First-principles data

| crystal | symmetry | case | theory | remark | result | measured |
|---|---|---|---|---|---|---|
| (100) wurtzite-derived magnesium germanium nitride surface | - | thickness t = 10.9 Å | WC | - | electron affinity 3.15 eV | - |
| SiSSe | P3m1 | nanosheet, number of layers: 2 | PBE+D3(BJ) | doubtful | ionization potential 5.91 eV | - |
| ZnGeN2 (zinc germanium nitride) | P2_1/c | (010) facet, thickness t = 15.9 Å | DFT (LDA) | - | electron affinity 4.55 eV | - |
| ordered Si2.5Ge1.5C | I-4m2 | - | MACE-MPA-0 (machine-learned potential) | doubtful: it relaxed to a cell whose proportions differ from the given one's by over 8% | shear modulus (Hill average) 35.28 GPa; Young's modulus (Hill average) 93.99 GPa; elastic constant C11 116.7 GPa; elastic constant C12 64.28 GPa; elastic constant C13 87.00 GPa; elastic constant C33 155.6 GPa | - |
| rock salt zirconium mononitride | Fm-3m | neutral interstitial B (B_i), 32-atom host supercell, N-rich regime | TPSS | doubtful: it includes the strain energy of another functional's geometry | defect formation energy 3.92 eV | - |
| ordered Hf0.8Ti0.2C | R-3m | neutral C monovacancy (V_C) (site 2 of 3), 40-atom supercell, referenced to the pure elements | DFT-r2SCAN | - | defect formation energy 1.72 eV | - |
| HfWN2 | P-6m2 | - | DFT-PBE | - | lattice constant a 3.655 Å; lattice constant c 4.395 Å | - |
| Ag2In2SeS3 | C2 | - | SevenNet-0 (machine-learned potential) | - | energy of formation -0.43 eV per atom | - |
| Mn5Si3-type pentatantalum trisilicide | - | neutral Si monovacancy (V_Si), 32-atom supercell | DFT-PBEsol | - | density of states within about 0.4 eV of the Fermi level 0.635 states/eV per atom | - |
| SrZrO3 (SZO) | Pnma | substitutional Na on the Sr site (Na_Sr), with 12.5% sodium | DFT-PBE | doubtful: the moment doesn't fit the electron count, so bands are partly filled on this k-mesh | computed widest gap near the Fermi level 3.728 eV; computed gap between filled and empty levels 0.000 eV | - |
| ordered Ga0.75Al0.25As | Amm2 | neutral Ga self-interstitial (Ga_i), 32-atom supercell, referenced to the pure elements | MS2 | doubtful: it includes the strain energy of another functional's geometry | defect formation energy 3.41 eV | - |
| (11-20) Ga2NP surface | P3m1 | thickness t = 5.3 Å | PW91 | - | electron affinity 4.46 eV | - |
| Si6ON7 | P1 | close pair | r2SCAN+D3(BJ) | doubtful: it includes the strain energy of another functional's geometry | interaction energy of the pair (negative for attraction) -1.548 eV | - |
| corundum-type In2O3 | R-3c | (0001) surface, 4.9 Å film | HSE06@PBE | - | ionization potential 6.68 eV | In2O3 (Ia-3): ionisation energy = 8.15 eV |
| (0001) hcp elemental silver surface | - | thickness t = 14.4 Å | DFT-PBE | - | density of states within about 0.2 eV of the Fermi level 0.304 states/eV per atom | - |
| ordered Sn0.3125Ge0.6875 | Pmm2 | neutral Ge monovacancy (V_Ge) (site 4 of 7), 32-atom supercell | DFT-PBEsol | - | density of states within about 0.4 eV of the Fermi level 0.216 states/eV per atom | - |
| ordered Zr0.5Ti0.5Si | - | slab model of the (100) surface, film thickness ~8 Å, plane indexed on the ordered lattice, Nb replacing the outermost Ti atoms | DFT-PBE | - | density of states within about 0.2 eV of the Fermi level 0.659 states/eV per atom | - |
| (11-20) ScGaMgO4 surface | R3m | thickness t = 8.3 Å | DFT-PBEsol | doubtful: it includes the strain energy of another functional's geometry | surface energy 1.33 J/m² | - |
| ScAl2Ru3 | P-3m1 | - | DFT-PBE | - | density 7.643 g/cm³; mean distance to the nearest neighbour 2.618 Å; lattice constant a 4.363 Å; lattice constant c 5.299 Å; mean distance from Sc to its 8 nearest neighbours 2.691 Å; mean distance from Al to its 8 nearest neighbours 2.654 Å | - |
| (010) Ge2BiSbTe5 surface | Cm | thickness t = 9.1 Å | DFT-PBE | - | work function 4.68 eV | - |
| (010) monoclinic zirconium dioxide surface | - | thickness t = 5.2 Å | DFT (LDA) | doubtful: it includes the strain energy of another functional's geometry | surface energy 2.55 J/m² | ZrO2 (monoclinic, P21/c): mean surface energy = 1.9 J/m² (surface enthalpy, derived from experimental data) |
| (100) KAg2AsO4 surface | I-42m | thickness t = 5.9 Å | r2SCAN+D4 | - | ionization potential 5.56 eV | - |
| (001) Na2Be2O3 surface | P2_1/c | thickness t = 4.9 Å | DFT-PBEsol | - | surface energy 0.84 J/m² | - |
| (11-20) ordered In0.5Ga0.5As surface | R3m | thickness t = 8.4 Å | PET-OMAD-S (machine-learned potential) | - | surface energy 0.53 J/m² | - |
| (0001) GaAlO3 surface | R-3 | thickness t = 17.9 Å | HSE06@PBE | - | electron affinity 2.57 eV | - |
| ScAl3N4 | Cm | - | DFT-PBE | - | volume 11.6 Å³ per atom | - |
| ScAlO3 (scandium aluminate) | R32 | substitutional Zn on the Al site (Zn_Al), sublattice concentration 1/8 | DFT-PBE | - | computed widest gap near the Fermi level 4.253 eV; computed gap between filled and empty levels 0.000 eV | - |
| KRb2Ti3P3Br6 | P-62m | - | SevenNet-l3i5 (machine-learned potential) | - | bulk modulus 36 GPa | - |
| SnGeSeTe | P2_1/m | nanosheet, number of layers: 4 | rev-vdW-DF2 | - | ionization potential 4.83 eV | - |
| Ga2Te2ClI | P2/m | nanosheet, number of layers: 4 | DFT (LDA) | doubtful | mean electron mass 0.30 electron masses | - |
| Sn2Ge2TeS5 | P2_1 | - | PBE0 | doubtful: it includes the strain energy of another functional's geometry | energy of mixing from SnGeS3 and SnGeTe3 in the P21/c structure 16.43 meV/atom | - |
| NiO (nickel(II) oxide) | R-3m | substitutional Cu on the Ni site (Cu_Ni), sublattice concentration 1/14 | DFT-PBEsol | - | lattice constant a 2.924 Å; lattice constant c 7.105 Å; mean distance from the doped site to its 6 nearest neighbours 2.119 Å; change in volume per atom 0.290 % | - |